r2SCAN+rVV10 predicts that WTeSe in R3m has a theoretical electronic band gap of 0.98 eV. DFT-HSE06 gives LiBiO<sub>4</sub>H<sub>2</sub> in P2<sub>1</sub>/c a theoretical electronic band gap of 2.25 eV. DFT-HSE06 gives LaAuI2 in C2/m a theoretical electronic band gap of 1.90 eV. HSE06 with spin-orbit coupling gives PbSnTe2 in R-3m a theoretical electronic band gap of 0.06 eV.